* Na3GdBr6 (R-3): r2SCAN+rVV10 E_f -1.9 eV/atom
* AgHg₂GaF₆ (P-1, No. 2): r2SCAN E_f -1.9 eV/atom
* TiMnH7 (R3m): PBE E_f 0.0 eV/atom
* iron(III) tantalate (FeTaO₄) (P2/c, No. 13): PBE E_f -2.1 eV/atom